[r2SCAN shifted to the HSE06 gap] InScO3 in R-3: ordinary-ray index of refraction at a wavelength of 589 nm = 2.05, index of refraction along c at a wavelength of 589 nm = 2.00